According to DFT-PBEsol, V4FeIr5 (P4/mmm, no. 123) has a ρ of 15.24 g cm⁻³, a mean nearest-neighbor separation of 2.637 Å, a cell parameter a of 2.700 Å, a c-axis length of 18.25 Å and a mean distance d_avg of the 12 nearest atoms from the Fe site of 2.645 Å.
According to hybrid DFT (HSE06), Sr2PbO4 (P21/c) has a ρ of 6.173 g cm⁻³, a mean nearest-neighbor separation of 2.169 Å and a mean distance d_avg of the 4 nearest atoms from the Pb site of 2.058 Å.
According to DFT (r2SCAN), LaCr12 (I4/mmm, no. 139) has a ρ of 7.331 g cm⁻³, a mean nearest-neighbor separation of 2.383 Å, a cell parameter a of 8.689 Å, a c-axis length of 4.578 Å and a d_avg (Cr site to first-shell neighbours) of 2.590 Å.
According to r²SCAN+D3(BJ), CH7P7S4 (Pc, no. 7) has a ρ of 1.789 g cm⁻³, a mean nearest-neighbor separation of 1.632 Å, a cell parameter a of 4.124 Å, a length of lattice vector b of 8.822 Å, a c-axis length of 18.98 Å and a conventional unit cell angle β of 101.9 degrees.
At the DFT (r2SCAN) level, HgPbSTe (R3m, no. 160) shows a ρ of 6.725 g cm⁻³, a mean nearest-neighbor separation of 2.779 Å, a cell parameter a of 4.296 Å, a c-axis length of 26.29 Å and a d_avg (Pb site to first-shell neighbours) of 3.014 Å.
According to DFT (r2SCAN), Ba2NiAs2 (I4/mmm, no. 139) has a ρ of 4.688 g cm⁻³, a mean nearest-neighbor separation of 2.642 Å, a cell parameter a of 4.727 Å, a c-axis length of 15.32 Å and a d_avg (As site to first-shell neighbours) of 2.206 Å.
At the DFT (r2SCAN) level, Cu3Rh (P63/mmc, no. 194) shows a ρ of 10.00 g cm⁻³, a mean nearest-neighbor separation of 2.562 Å, a cell parameter a of 5.180 Å, a c-axis length of 4.193 Å and a mean distance d_avg of the 12 nearest atoms from the Rh site of 2.589 Å.
According to DFT (r2SCAN), D022 ZrAl3 has a ρ of 4.102 g cm⁻³, a mean nearest-neighbor separation of 2.788 Å, a cell parameter a of 3.943 Å, a c-axis length of 8.969 Å and a mean distance d_avg of the 12 nearest atoms from the Zr site of 2.920 Å. When ZrAl3 (tetragonal, I4/mmm) is measured, the density is 4.1 g/cm³.
According to DFT-PBEsol, Zn2HgSe2Te (Cm, no. 8) has a ρ of 6.537 g cm⁻³, a mean nearest-neighbor separation of 2.504 Å, a cell parameter a of 13.85 Å, a length of lattice vector b of 4.194 Å, a c-axis length of 5.959 Å and a conventional unit cell angle β of 115.1 degrees.
According to hybrid DFT (HSE06), ordered Mg0.25Zn0.75Te (P-43m, no. 215) has a ρ of 5.026 g cm⁻³, a mean nearest-neighbor separation of 2.685 Å, a cell parameter a of 6.227 Å and a mean distance d_avg of the 4 nearest atoms from the Te site of 2.697 Å.
At the DFT (r2SCAN) level, HfNb3Si2C6 (P3m1, no. 156) shows a ρ of 6.142 g cm⁻³, a mean nearest-neighbor separation of 1.990 Å, a cell parameter a of 3.306 Å, a c-axis length of 16.72 Å and a mean distance d_avg of the 4 nearest atoms from the Nb site of 2.077 Å.
At the DFT (r2SCAN) level, UNiCu4 (F-43m, no. 216) shows a ρ of 11.27 g cm⁻³, a mean nearest-neighbor separation of 2.555 Å, a cell parameter a of 6.873 Å and a mean distance d_avg of the 16 nearest atoms from the Ni site of 2.879 Å.